Simulation summary

At the PBEsol ΔSCF on r²SCAN geometries level, a substitutional niobium impurity at the molybdenum site paired with a sulfur monovacancy in 2H-molybdenum disulfide (2H polytype, at the measured lattice, charge -1, atom: Mo with 5 S at 2.37 to 2.40 Å, 2.4 Å from the defect) (remark: such values missed their lab check, which had only other elements) shows a ΔEB(Mo 3d) relative to the perfect crystal of -0.66 eV.